First-principles data

compound, space group, system, functional, remark, Voronoi atomic spin population ρ [electrons]
diamond cubic silicon, "Fd-3m, no. 227", "pair made of substitutional Sn and F in an interstitial position, charge 0, spin 1/2, about Cs symmetry, nucleus: Si with 4 Si at 2.33 to 2.37 Å, 3.22 Å from the atom with the most spin, mean of 2 alike", PBEsol on HSE06 geometries, this charge is never the stable one; probably depends on the cell's size, 0.018